Q: What does HSE give for Co on Al's site in zinc-blende AlAs [F-43m] (charge -1, 3 unpaired electrons)?
A: The on-site force constant of Co (in any direction) is 8.7 eV/Å².